Calculated properties

- ordered WS1.5Te0.5 (P2/m, #10): r²SCAN+D3(BJ) directional harmonic mean hole mass ⟨1/mh*⟩⁻¹ 0.787 m_e, G_VRH 39.27 GPa, polycrystalline Young's modulus (Hill) 95.30 GPa, polycrystalline Poisson's ratio ν (Hill average) 0.213
- (111)-oriented Cl6 Cs2 Os1 surface (Fm-3m, #225), t_film = 11.7 Å: DFT-LDA (remark: doubtful: it includes the strain energy of another functional's geometry) surface energy γ 0.1 J/m²
- (11-20)-oriented ordered Cd0.6Hg0.2Zn0.2S surface (R3m, #160), t_film = 4.1 Å: r²SCAN+D3(BJ)-ATM CBM depth below vacuum 3.8 eV
- Cs3Ag3As2 (R-3m): r2SCAN meta-GGA directional harmonic mean hole mass ⟨1/mh*⟩⁻¹ 1.022 m_e, G_VRH 7.80 GPa, polycrystalline Young's modulus (Hill) 20.85 GPa, c11 32.33 GPa, c12 11.71 GPa, c13 16.50 GPa
- (101)-oriented Au3 Bi1 Mg2 surface (P4/mmm, #123), t_film = 12.7 Å: OFR2 E_vac − EF 3.8 eV
- Ca1 O6 V2 (C2/m, #12), S(O) (site 1 of 3), 1-in-36 replacement: DFT (PBEsol) substitutional energy 2.8 eV
- As2 Ge1 Mg1 (I-42d, #122), Nb(Mg), 1-in-10 replacement: SCAN+rVV10 net μ_spin per cell 1 μB, maximum spin magnetic moment on a single atom 0.661 μB
- (11-20)-oriented Co4 Rh3 surface (R3m, #160), t_film = 5.2 Å: r2SCAN meta-GGA surface energy γ 2.3 J/m²
- BaPbMgN6Ge6O6 (R3): HSE06 hybrid DFT calculated E_gap 4.2 eV
- Zr4NiPtGe2Si2 (Cm): DFT-LDA calculated E_gap 0.0 eV
- Ba2 O6 Sc1 Sn1 (Fm-3m, #225), In(Sn), 1-in-4 replacement: r2SCAN meta-GGA average DOS within approximately ±0.4 eV of the Fermi level 0.747 states/eV per atom
- Eu1 Mo1 O4 (C2/c, #15), P(O), 1-in-16 replacement: DFT (PBEsol) net μ_spin per cell 27 μB, maximum spin magnetic moment on a single atom 6.516 μB
- Ag1 Cu3 (P4/mmm, #123), Zn(Ag), 12.5% Zn substitution: r²SCAN+SOC average DOS within approximately ±0.4 eV of the Fermi level 0.265 states/eV per atom
- Pd3CuGa2 (P4/mmm), Au substituting for Cu, 1 in 4: r2SCAN meta-GGA substitutional energy 0.2 eV
- KN3 (R-3m), (11-20) surface, 10.3 Å film: mBEEF CBM depth below vacuum 1.1 eV
- Cd1 P1 Sb1 Sn1 (I212121, #24), Fe(Sn), 1-in-8 replacement: HISS (remark: doubtful: the cell isn't fully relaxed) calculated E_LUMO − E_HOMO 0.000 eV, net μ_spin per cell 4 μB, maximum spin magnetic moment on a single atom 3.649 μB
- S2 Te1 (C2, #5), Bi(S), 1-in-16 replacement: r²SCAN+D3(BJ) calculated maximum gap around the Fermi energy 0.905 eV, calculated E_LUMO − E_HOMO 0.000 eV
- Fe6Ga2Al (C2/m): SevenNet-l3i5 (machine-learned potential) E_f -0.2 eV atom⁻¹
- CsTlZn2Sb2 (P-3m1), (11-20) surface, 9.0 Å film: r2SCAN meta-GGA calculated direct gap Eg,dir 0.919 eV
- Zr6PtPd (I4/mmm), (100) surface, 7.0 Å film: HSE06 hybrid DFT calculated E_gap 0.0 eV
- CaAg2Ga (R-3m): DFT-LDA average DOS within approximately ±0.2 eV of the Fermi level 0.384 states/eV per atom, average vF 8.590 10⁵ m/s
- ordered SnSe0.25S0.25Te0.5 (Pm, #6): SCAN+rVV10 electron effective mass m* 0.24 m_e
- α-Li3N, O(N), 1-in-8 replacement: r2SCAN meta-GGA (remark: doubtful: the moment doesn't fit the electron count, so bands are partly filled on this k-mesh) net μ_spin per cell 0.704 μB, maximum spin magnetic moment on a single atom 0.008 μB
- (010)-oriented Ba2 Ca1 In2 Sb4 surface (C2/m, #12), t_film = 5.1 Å: r2SCAN meta-GGA surface energy γ 0.6 J/m²